Computed values

DD-PBE0 on r2SCAN geometries gives interstitial Ta in a-SiN:H with 20 at.% H (in charge state +2, E_F = (E_VBM + E_CBM)/2, averaged over the most favourable site per cell) (remark: not checked against measurements; the glass is a bond-switching model; the glass settled further in some cells) a solution energy (against a free Ta atom) of -4.59 eV.
r2SCAN+rVV10 predicts that an adsorbed Zn2 cluster on the basal plane of monolayer 1T-HfS2 (most stable horizontal arrangement) has a shortest Zn-Zn distance within the cluster of 2.50 Å, a shortest distance to a surface S atom of 2.59 Å, a net Bader charge on the cluster of 0.67 e, a net Hirshfeld spin moment on the cluster of 0.0 μB and an adhesion energy against the free cluster frozen in this shape (positive if bound) of 0.78 eV.
PBEsol gives the Σ5 (310)[001] symmetric tilt grain boundary in bcc Mo (elongated normal to the grain boundary at 0 K with transverse dimensions constrained, 52-site bicrystal of least width 5.2 Å, boundaries separated by 13 Å, 520 eV plane-wave cutoff, strain based on the clean bicrystal's length, positive values tensile) (remark: not fully relaxed) a normal stress (at 12% strain) of 17.9 GPa.
harmonic transition-state theory on r2SCAN+rVV10//rev-vdW-DF2 gives the dissociation of adsorbed H2O2 into adsorbed OOH and H on Ir(111) at an EtCp precoverage of 1.9 nm⁻² (slab area 1.61 × 10⁻¹⁴ cm² per cell) (remark: the same calculation in rev-vdW-DF2 missed its lab check on clean surfaces' barriers; any barrier to entering the layer is left out) a log10 of the reaction probability per collision from the gas (300 °C, if the layer doesn't block it) of 0.0.
rev-vdW-DF2 predicts that a single Pd atom adsorbed on the pristine β-Mo2N(001) surface (remark: the same calculation in r2SCAN+rVV10 missed its lab check on metal adatoms) has an adsorption energy from the free atom (negative if bound) of -4.179 eV.
r2SCAN+rVV10 predicts that Be/Hf co-doped rocksalt AlN with 12.5% Be and 12.5% Hf on the cation sites (relaxed lattice parameters and positions (zero stress), one Al36Be6Hf6N48 SQS, no configurational averaging) (remark: not checked against measurements) has a lattice constant a of 4.122 Å.
PBEsol on HSE06 geometries predicts that S on O's site next to Si on Hf's site in monoclinic HfO2 (space group P21/c) (charge -1, spin 1/2, on the O site with 4 Hf at a mean 2.20 Å, about C1 symmetry, nucleus: O with 1 Si at 1.66 Å and 2 Hf at 2.10 to 2.19 Å, 1.66 Å from the atom with the most spin) (remark: this charge is never the stable one) has an isotropic ¹⁷O hyperfine coupling a of -45.3 MHz, an axial ¹⁷O hyperfine coupling b (A∥ = a + 2b) of -3.77 MHz, a quadrupole coupling eQVzz/h of ¹⁷O of -3.07 MHz and a net spin on the atom (in its Voronoi cell) of 0.031 electrons.
r²SCAN predicts that interfacial Sn in the Ir(111)/Si3N4(0001) coincidence interface (beta polymorph of Si3N4) (1 solute per 1.60 nm², 25:3 surface unit cell match, twist angle 30°, Si3N4 strain 3.2% and 3.2%) (remark: not checked against measurements; an idealized interface, with no sites tried inside the Si3N4) has a segregation energy from a substitutional site in bulk Ir (negative if bound) (most stable site) of -1.58 eV.
B2GP-PLYP-D3(BJ)//ωB97X-D3(BJ) gives the gas-phase dissociative ionization e⁻ + SbH(iPr)2 → Sb(iPr)2⁺ + H + 2 e⁻ (remark: not checked against measurements) a thermochemical threshold energy at 0 K of 9.82 eV.
r²SCAN gives Re (space group P63/mmc) (in tension along [0001], other stresses relaxed) (remark: in r2SCAN the structure is unstable, or nearly so, even before it's strained) a Young's modulus (at small strain) of 595 GPa.
optB88-vdW//rev-vdW-DF2 predicts that the reaction Al(CH3CH(CH2)CH3)* + H* → Al* + CH3CH(CH3)CH3* on Al/Cu-terminated θ-CuAl2(101) (remark: the same calculation in rev-vdW-DF2 missed its lab check) has an activation barrier from the separately adsorbed reactants of 1.60 eV.
HSE06 ΔSCF on r2SCAN geometries predicts that an O atom (neighbours Ga at 1.88 Å (which has 4 O), Ga at 1.90 Å (4 O), Ga at 1.92 Å (5 O)) in amorphous Ga-Zn oxide (Ga:Zn = 2:1) (defect-free, quenched sample 6) (remark: not checked against measurements; a learned potential made the glass) has a core-level O 1s binding-energy shift (relative to its element's mean in the defect-free film) of 0.60 eV.
rev-vdW-DF2 with spin-orbit coupling predicts that a vdW heterojunction of 1L CdCl2 on 1L GaSe with antiparallel AbbA-BaC stacking order (registry given bottom first, anions in caps, strained to a shared lattice constant a) (remark: not checked against measurements) has a calculated band gap of 1.55 eV.
r²SCAN gives InAs (F-43m) with Mn on 3.12% of the In sites (5.6×10²⁰ cm⁻³) (periodic array of neutral dopants, at the undoped r2SCAN+rVV10 lattice, no spin-orbit coupling) (remark: not checked against measurements) a magnetic moment per dopant of 4.06 μB, a magnetic moment on Mn of 4.15 μB and a magnetic moment on Mn's neighbors of -0.18 μB.
r2SCAN molecular dynamics predicts that the recoil ejection of Si(OH) from the surface of Si0.5Ge0.5(100), with OH on each dimer's Si and H on its Ge, on alternate sides of the row (kick along the outward normal to the group Si(OH) as a whole, which has 3 Si-Ge bonds to the surface and whose Si lies 2.10 Å below the highest atom, 1.22 nm² cell at 0 K, one trajectory after a recoil of 7.605 eV) has a magnetic moment within the Si(OH)'s atomic spheres (at 105.96 fs) of 0.18 μB and a magnetic moment within the Si(OH)'s atomic spheres (at 131.4 fs) of 0.20 μB.
BEEF-vdW on rev-vdW-DF2 geometries predicts that an ordered monolayer of the amine C6H7N (R-NH2 → RNH2*, R = phenyl) on Cu(100) (clean surface) (remark: this kind of calculation missed its lab check; at one density or more, not every molecule is bonded to the surface) has a packing density with the lowest energy per molecule (out of 3.94, 4.51 and 5.26) of 3.94 molecules/nm².
HSE06 predicts that a H interstitial defect (H_i) in ordered AlSb0.5As0.5 (space group P-4m2, #115) (alloy with an ordered atomic arrangement) (remark: a lower state may be missing; spin-orbit coupling matters here, and is left out) has a transition level above valence band (+1/-1) of 0.60 eV and a transition level below conduction band (+1/-1) of 0.75 eV.
LAK on r2SCAN geometries predicts that Ca-doped InP (F-43m, 6.1×10²⁰ cm⁻³, 3.12% of In sites substituted) (periodically repeated neutral impurity, at the pure host's r2SCAN+rVV10 lattice constants, SOC not included) (remark: the same calculation in HSE06 missed its lab check) has a rise of the absorption edge (undoped host with as many holes in rigid bands) of 0.315 eV, an optical effective mass (undoped host with as many holes in rigid bands) of 0.551 m_e and a unscreened plasma energy (undoped host with as many holes in rigid bands) of 1.24 eV.
r2SCAN+rVV10 gives the band of the O-H stretch of hydrogen-bonded OH bonded to Si (the lower in wavenumber of 2 such; one mode per cell) at the reacting site after the step Hf-O-H* + AlMe3 → Hf-O-AlMe2* + CH4 (earlier: HfCl4 binds at O-H and loses Cl as HCl, then H2O replaces the grafted group's Cl with OH, releasing HCl (three times)) on α-cristobalite SiO2(101) with a single-silanol density of 4.9 nm⁻² (computational cell 1.6 nm² in area) (remark: the product may have lower forms) a mean length of the stretching bonds of 0.995 Å, a Cartesian force constant between the bond's two atoms (along the bond) of 34.7 eV/Å² and a hydrogen-bond length from H to O of 1.67 Å.
HSE06 ΔSCF gives a Ga atom (bonded to 4 N at 1.92 to 1.95 Å; 2.2 Å from the defect's centre; 6.0 Å into the Al0.25Ga0.75N from the interface at the metal face (0001) of Al0.25Ga0.75N) at interstitial H (charge +1; 3.9 Å into the Al0.25Ga0.75N from the interface at the metal face (0001) of Al0.25Ga0.75N) in a stack of Al0.25Ga0.75N with Si3N4 films on its polar faces (remark: atoms' shifts narrowly missed their lab check; one small model of the interface) a core-level Ga 2p binding-energy shift (relative to the mean line inside the Al0.25Ga0.75N without the defect) of 0.45 eV.
harmonic transition-state theory on r2SCAN+rVV10//rev-vdW-DF2 predicts that SiH3Cl* dissociation to SiH3* and Cl* on C6H6-precovered (1.7 nm⁻²), Si-terminated C54-TiSi2(111) (slab area 1.82 × 10⁻¹⁴ cm² per cell) (remark: the same calculation in rev-vdW-DF2 missed its lab check on clean surfaces' barriers; only an estimate, as no saddle converged) has a log10 of the backward rate constant in s⁻¹ (300 °C, per site at unit coverages) of 8.6 and a log10 of the reaction probability per collision from the gas (300 °C, if the layer doesn't block it) of -1.0.
optB86b-vdW on r2SCAN geometries predicts that interstitial Nb in Ni3Si (space group Pm-3m) (remark: not checked against measurements; a lower, disordered structure isn't counted; it pushes an atom of Ni off its site) has a solution energy (against bulk Nb) of 3.79 eV.
binary-encounter-Bethe (BEB) theory on G0W0 levels//ωB97X-D3(BJ) gives gaseous CuCp(thf) (name: (cyclopentadienyl)(tetrahydrofuran)copper) (remark: not checked against measurements) a peak total electron-impact ionization cross section of 29.2 Å² and an electron energy at the peak of the ionization cross section of 81 eV.
r2SCAN-D4/SMD//B3LYP-D4 gives the aqueous cleavage of the Al-N bond of [Al(OH)3-NH2]⁻ (a cluster model of AlN in an alkali) by HF (3 further explicit waters, etchant at 1 mol/L, a path on which the metal first binds the new group) (remark: this method missed its lab check; includes the metal's uptake of water; the metal may hold too few waters) a Gibbs energy of the reactant complex relative to the separated reactants (25 °C) of -81.3 kJ/mol.
r2SCAN+rVV10 gives an unsupported (100) slab of rutile TiO2 (space group P42/mnm) containing 6 cation layers (2×2 (54 Å²), 1×[O ⟶ 2 Cl] on each face) (remark: not checked against measurements; the k-mesh can miss a band edge) an electron affinity (from the bulk band edge, mean of both faces) of 5.84 eV.
rev-vdW-DF2//r2SCAN+rVV10 predicts that the removal of one surface atom as RhBr4(g) on rhodium (100) surface, bare before adsorption, with 10.5 × 10¹⁴ Br atoms/cm² adsorbed (periodic surface cell, 1.15 nm² in area) (remark: not checked against measurements; a rebuilt layer, which a real surface needn't reach; an upper bound; its electronic state is in doubt; r2SCAN+rVV10's magnetism here may be an artefact) has a removal energy (at the easiest site found, with any ligands taken from the surface) of 1.70 eV.
RPBE on r2SCAN+rVV10 geometries predicts that a shorted capacitor of wurtzite Al0.67Sc0.33N (0001) between Mo(110) electrodes (8 cation planes thick, ordered alloy with zigzag chains of the rarer cation, bcc Mo strained to fit the film, single domain, with In in place of all the outermost cations at its top interface, polarized away from the top interface) (remark: not checked against measurements; an interface reacted) has an out-of-plane electric field in the film (negative if it opposes the polarization) of -0.5 MV/cm.
r²SCAN gives a Zn atom (bonded to 5 O; 3.91 Å from the defect) at an O vacancy holding one H (charge -1; as H on metal; the missing O was bonded to 1 Ga and 2 Zn; nearest metals Zn at 1.5 Å, Ga at 1.6 Å, Zn at 1.9 Å, Ga at 3.2 Å and Zn at 3.2 Å) in amorphous Ga-Zn-O with Ga:Zn = 1:2 (remark: not checked against measurements; a learned potential made the glass; metals trap two of the electrons, and in HSE06 such forms are almost never as stable as charge +1; without the cell's charged background, about 0.2 eV higher per unit of positive charge; with the core hole its sign may differ) an initial-state Zn 1s binding-energy shift (relative to its element's mean in the defect-free film) of 0.00 eV and an initial-state Zn 1s binding-energy shift (relative to the same atom without the defect) of -0.05 eV.
PBEsol gives the band of the umbrella of CH3 bonded to Si (3 modes per cell) at the reacting site after the step O-H* + SiMe3(NMe2) → O-SiMe3* + HNMe2 on AlN(10-10), with one OH on each top Al and one H on each top N (0.9 nm² cell) (remark: not checked against measurements; the product may have lower forms) an infrared intensity (per cell, field normal to the surface) of 25 km/mol.
PBE0-D3(BJ)/SMD//B3LYP-D4 predicts that the aqueous cleavage of the Si-Sb bond of SiF3-SbH2 (a cluster model of antimony-doped silicon) by F⁻ (3 further explicit waters, etchant at 1 mol/L, an alternative to the lowest path found, associative path) (remark: this method missed its lab check; rough, as a constrained structure stands in for a saddle) has a Gibbs energy barrier at 25 °C (largest rise from the reactants or any minimum reached first) of 39.8 kJ/mol.
LAK on r2SCAN geometries gives a Zn atom (bonded to 4 O; 2.39 Å from the defect) at interstitial H (charge -1; as a hydroxyl; nearest metals Zn at 2.2 Å, Zn at 2.4 Å, Zn at 2.4 Å, Zn at 2.4 Å and Zn at 2.8 Å) in amorphous Ga-Zn-O with Ga:Zn = 1:5 (remark: such values missed their lab check; a learned potential made the glass; it may ionize in a larger cell; metals trap two of the electrons, and in HSE06 such forms are almost never as stable as charge +1; includes a lasting rearrangement of the glass) a quadrupole coupling C_Q of ⁶⁷Zn of -20.9 MHz.
HISS predicts that an N vacancy with added Cl near the interface of SiO2 on GaN(1-100) (0.5 Å into the GaN from interface 1) (remark: one site in one model; includes a wider rearrangement of the stack; its depth differs with its charge; not checked against measurements) has a binding energy (positive if bound) relative to a free Cl atom (charge +1 before and after) of 1.36 eV and a binding energy (positive if bound) relative to a free Cl atom (Fermi level at the CBM of GaN) of 2.49 eV.